Computed values

1. cubic Li3Bi, Ca at the Li position (next to 4 Bi and 4 Li), substituted fraction x = 1/24: PBE+D3(BJ) (remark: doubtful) total spin magnetic moment of the cell 0.000 μB, maximum local spin moment 0.000 μB
2. TiSiC2 (P3m1), P substituting for C (site 6 of 8), 1 in 24: PBEsol total spin magnetic moment of the cell 1 μB, maximum local spin moment 0.117 μB